At the rev-vdW-DF2 level, CuAs2Te2 (space group R-3m) shows a net spin moment of 0.0 Bohr magnetons per atom.
According to r2SCAN+rVV10, Tb2CoGeO6 (space group P21/c) (remark: 4f moments left out) has a net spin moment of 0.0 Bohr magnetons per atom.
According to r²SCAN, ordered SrMg2In0.5Ga1.5N4 (space group P2/m) has a net spin moment of 0.0 Bohr magnetons per atom.
At the r²SCAN level, ordered K0.5Na0.5TaSi2O7 (space group Pc) shows a net spin moment of 0.0 Bohr magnetons per atom.
At the r²SCAN level, Sc6AlB10S2 (space group P-6m2) shows a net spin moment of 0.0 Bohr magnetons per atom.
According to r2SCAN+rVV10, Ge2SbAs3 (space group Pbam) has a net spin moment of 0.0 Bohr magnetons per atom.
At the HSE06 level, BaMg2Ga2N4 (space group Cm) shows a net spin moment of 0.0 Bohr magnetons per atom.
At the r2SCAN+rVV10 level, LiGe2Br5 (space group Cm) shows a net spin moment of 0.0 Bohr magnetons per atom.
According to r²SCAN, neodymium digermanate (Nd2Ge2O7) (space group Fd-3m) (remark: 4f moments left out) has a net spin moment of 0.0 Bohr magnetons per atom.
At the HSE06 level, BaRh2SnO6 (space group Cmcm) shows a net spin moment of 0.0 Bohr magnetons per atom.
At the r²SCAN level, rock-salt titanium mononitride (space group Fm-3m) shows a net spin moment of 0.0 Bohr magnetons per atom.
According to r²SCAN, VBO4 (space group P-43n) has a net spin moment of 0.0 Bohr magnetons per atom.
At the r²SCAN level, Cu5S2Cl3 (space group C2) shows a net spin moment of 0.0 Bohr magnetons per atom.
According to HSE06, Mn5TiO12 (space group Cmmm) has a net spin moment of 0.0 Bohr magnetons per atom.
According to r2SCAN+rVV10, bismuth pyrotitanate (Bi2Ti2O7) (space group I-42d) has a net spin moment of 0.0 Bohr magnetons per atom.
At the r²SCAN level, ordered Hg0.5Zn0.5Se0.5S0.5 (space group I212121) shows a net spin moment of 0.0 Bohr magnetons per atom.
According to HSE06, Na5SrNbP4 (space group Cmc21) has a net spin moment of 0.0 Bohr magnetons per atom.
According to r²SCAN, AgGeAsSe3 (space group Cc) has a net spin moment of 0.0 Bohr magnetons per atom.
According to HSE06, ordered Ta1.5Nb0.5O3 (space group P-1) has a net spin moment of 0.0 Bohr magnetons per atom.
At the r²SCAN level, tribarium tungstate (Ba3WO6) (space group Fm-3m) shows a net spin moment of 0.0 Bohr magnetons per atom.
According to r²SCAN, Li12MgZn12Ga4Ge16 (space group I-43m) has a net spin moment of 0.0 Bohr magnetons per atom.
According to r²SCAN, Ti3V2Sn3 (space group P63/mcm) has a net spin moment of 0.0 Bohr magnetons per atom.
According to r2SCAN+U, Cr8O21 (space group P-1) has a net spin moment of 0.0 Bohr magnetons per atom.
At the r²SCAN level, LiMgTi2TaC2O3 (space group P63mc) shows a net spin moment of 0.0 Bohr magnetons per atom.